DFT results

A Cl atom (bonded to W; accepting an H bond from O; one of 2 alike) of intact adsorbed WCl5 on SiO2(101) (α-cristobalite, single SiOH: 4.9 nm⁻²) (coverage 0.61 per nm²) was studied in r2SCAN ΔSCF on r2SCAN+rVV10 geometries (remark: not checked against measurements), where its ΔBE(Cl 2p3/2) vs. Cl bonded to H in HCl(g) equals -3.00 eV, its initial-state term of ΔE_B(Cl 2p3/2) relative to Cl attached to H in HCl gas equals -0.48 eV and its Cl 2p3/2 BE shift due to final-state effects, referenced to Cl bound to H in HCl vapor equals -2.52 eV.
Within r2SCAN ΔSCF on r2SCAN+rVV10 geometries, a Cl atom (in AlCl2; bonded to Al; accepting an H bond from O) of the adsorbed product of the step O-H* + AlCl3 → O-AlCl2* + HCl on amorphous Ta2O5 with 4.7 OH per nm² (coverage 0.79 per nm²) (remark: not checked against measurements; one small patch, and a learned potential made the glass; the surface is metastable, as it has a lower form; the product may have lower forms) is found to have a ΔBE(Cl 2p3/2) vs. Cl bonded to Al in AlCl3(g) of -3.29 eV, an initial-state term of ΔE_B(Cl 2p3/2) relative to Cl attached to Al in AlCl3 gas of -2.06 eV and a Cl 2p3/2 BE shift due to final-state effects, referenced to Cl bound to Al in AlCl3 vapor of -1.23 eV.
Within RPBE ΔSCF on r2SCAN+rVV10 geometries, a Cl atom (in Cl4W; bonded to W; one of 2 alike) of the adsorbed product of the step WCl5 → WCl4* + Cl* on adsorbate-free Al(111) (coverage 0.91 per nm²) (remark: not checked against measurements; the product may have lower forms) is found to have a ΔBE(Cl 2p3/2) vs. Cl bonded to H in HCl(g) (adsorbate-free surface work function Φ added) of -5.18 eV.
Within PBEsol ΔSCF on r2SCAN+rVV10 geometries, a Cl atom (in Cl3Si; bonded to Si) of the adsorbed product of the step SiCl4 → SiCl3* + Cl* on bare Rh(111) (coverage 1.01 per nm²) (remark: not checked against measurements; the product may have lower forms) is found to have a ΔBE(Cl 2p3/2) vs. Cl bonded to Si in SiCl4(g) (adsorbate-free surface work function Φ added) of -2.38 eV.